GGA-PBEsol run on LaPdGaAl (space group R3m) finished: directionally averaged resistivity–mean free path product = 16.14 10⁻¹⁶ Ω m², basal-plane ρλ = 12.70 10⁻¹⁶ Ω m², ρ_0λ along c = 35.26 10⁻¹⁶ Ω m², Hill-averaged Poisson ratio = 0.294, polycrystalline longitudinal elastic wave velocity v_l = 4.561 km s⁻¹, isotropic aggregate V_S = 2.463 km s⁻¹